{"formula": "TiCd", "sg": "P4/nmm, no. 129", "case": "+2% equibiaxial strain in (001)", "xc": "GGA-PBEsol", "electronic DOS in a window of about ±0.2 eV centered on the Fermi energy [states/eV per atom]": 0.699, "average vF [10⁵ m/s]": 3.232, "orientationally averaged unscreened plasma frequency [eV]": 4.069, "Drude ħω_p (ab-plane component) [eV]": 4.160, "c-axis Drude plasma frequency [eV]": 3.880, "ρ × λ (directional average) [10⁻¹⁶ Ω m²]": 14.49}
{"formula": "BeZnS2", "sg": "P-4m2", "xc": "GGA-PBE", "remark": "without LO-TO splitting", "ω_max(Γ) [cm^-1]": 550}